Calculations on the reaction Ti-O + NH3 → Ti-NH2 + H-O of one molecule with one Ti-O bond in TiO2 glass (at one 2.02 Å bond picked as typical, with the attacked Ti bonded to 6 O, and the leaving O to 3 Ti at angles of 109° and 129° to the bond, before the molecule comes) with r2SCAN+rVV10 (remark: a learned potential made the glass) yield a QTAIM charge of the attacked Ti center of 2.34 e and a Bader charge of the leaving oxygen of -1.22 e.